{"compound": "tantalum at the Σ9 (114)[1-10] symmetric tilt grain boundary in bcc tungsten", "system": "one solute atom per 0.85 nm²", "method": "r2SCAN", "remark": "this method missed its lab check", "E_seg at the most favorable segregation site, relative to a substitutional site in bulk W (negative if bound) [eV]": -0.67}